Simulation summary

crystal, case, functional, d_av(Co–O_carboxyl) [Å], average Co–N(amine) bond length [Å], average Co–OH bond length [Å], mean Co–O(H2O) bond length [Å], count of donated hydrogen bonds to outer-sphere water, no. of H-bonds accepted from outer H₂O
aqueous species Co(C₂H₄NO₂)(OH)(H₂O)₃⁺, "octahedral, singlet, ligand bound by 1 amine N and 1 carboxyl O; ligand, in any protonation state: glycinate", B3LYP-D4/C-PCM with 12 explicit outer waters, 1.885, 1.923, 1.883, 1.967, 8, 4